KZn2BSe3Cl2 (space group R32) / DFT (LDA) / formation energy: -0.8 eV per atom
BeCu2GeTe2Se2 (space group C2) / PBEsol+D3(BJ) (remark: doubtful: it includes the strain energy of another functional's geometry) / formation energy: -0.1 eV per atom
Ga2Al3PSb4 (space group R3m) / OFR2 (remark: doubtful: it includes the strain energy of another functional's geometry) / formation energy: -0.2 eV per atom
Mg6Al2N (space group Fm-3m) / PET-OMat-S (machine-learned potential) / formation energy: -0.2 eV per atom
InNbCu4 (space group F-43m) / vdW-DF-cx (remark: doubtful: a missing or small moment may come from starting with too little spin, or none) / formation energy: 0.1 eV per atom
IrNi5 (space group Cmmm) / SevenNet-l3i5 (machine-learned potential) / formation energy: 0.0 eV per atom
Cd3Hg3Se2TeS3 (space group Cm) / DFT-r2SCAN / formation energy: -0.5 eV per atom
LiInCu4 (space group F-43m) / DFT-PBEsol / formation energy: -0.1 eV per atom
Cu2HgSiS4 (space group Pmn21) / DFT-r2SCAN / formation energy: -0.5 eV per atom
RbInPH (space group P6_3mc) / r²SCAN+D3(BJ) (remark: doubtful: it includes the strain energy of another functional's geometry) / formation energy: -0.4 eV per atom
TaNbCo3Cu (space group R3m) / DFT-HSE06 / formation energy: 0.4 eV per atom
YPd5Te (space group P4/mmm) / PET-OMat-S (machine-learned potential) / formation energy: -0.6 eV per atom
ZrIr7 (space group Fm-3m) / DFT-HSE06 (remark: doubtful: it includes the strain energy of another functional's geometry) / formation energy: -0.4 eV per atom
BeZn3SeTe3 (space group R3m) / PET-MAD-S 1.6+D3(BJ) (machine-learned potential) / formation energy: -0.6 eV per atom
NbMo2AlC2 (space group P6_3/mmc) / r²SCAN-L (remark: doubtful: it includes the strain energy of another functional's geometry) / formation energy: -0.4 eV per atom
Ru2PtAg (space group Pmmm) / DFT (LDA) / formation energy: 0.4 eV per atom
ScRuGa (space group P-62m) / r²SCAN+SOC / formation energy: -0.7 eV per atom
In5Sn (space group C2) / MACE-MPA-0 (machine-learned potential) / formation energy: 0.0 eV per atom
MgHgS2 (space group I4_1/amd) / DFT-r2SCAN / formation energy: -0.8 eV per atom
In4N3Sb (space group R3m) / SCAN (remark: doubtful: it includes the strain energy of another functional's geometry) / formation energy: 0.0 eV per atom
Ca2ZrPbO6 (space group R3) / WC (remark: doubtful: it includes the strain energy of another functional's geometry) / formation energy: -2.6 eV per atom
Sr4B2O6BrCl (space group P3m1) / MACE-MPA-0+D3(BJ) (machine-learned potential) / formation energy: -3.0 eV per atom
Zr4PdHg (space group P4/mmm) / optB88-vdW / formation energy: -0.3 eV per atom
ZnIn2 (space group Cmmm) / DFT-HSE06 (remark: doubtful: it includes the strain energy of another functional's geometry) / formation energy: 0.1 eV per atom